DFT results

Formula & Space group & Case & Theory & Result & experimental value \\
\hline
K2HSBr & P21/m & (010) surface, 14.4 Å film & r²SCAN & electron affinity (EA) 1.32 eV & - \\
MgIn2 (0 0 1) surface & #15 & slab thickness = 20.6 Å & r²SCAN & specific surface energy 0.59 J m⁻² & - \\
TaAl & #141 & - & PET-OMAD-S (machine-learned potential) & formation energy from the elements -0.20 eV/atom & TaAl (phase not stated): formation enthalpy = -19.2 kcal/mol (298 K) \\
ordered CdS0.75Se0.25 (0 1 0) surface & #12 & slab thickness = 3.9 Å & BEEF-vdW & E_vac − E_VBM 5.62 eV & - \\